Computed values

Q: What does r²SCAN ΔSCF on r²SCAN+rVV10 geometries give for a surface Ru atom (bonded to 9 Ru, and to C of the adsorbate; 0.1 Å above the adsorbate-free surface's top heavy atom) beside the adsorbed product of the step Cu(acac)2 → Cu(acac)* + acac* on clean Ru(0001) (coverage 0.99 per nm²) (remark: its lab check passed, but had no case like this; the product may have lower forms)?
A: The core-level Ru 3d5/2 binding energy (from the Fermi level, calibrated to one measured line) is 279.72 eV, the core-level Ru 3d5/2 binding-energy shift (relative to the substrate's own line) is -0.27 eV, the initial-state part of the Ru 3d5/2 shift (relative to the substrate's own line) is -0.25 eV and the final-state (screening) part of the Ru 3d5/2 shift (relative to the substrate's own line) is -0.02 eV.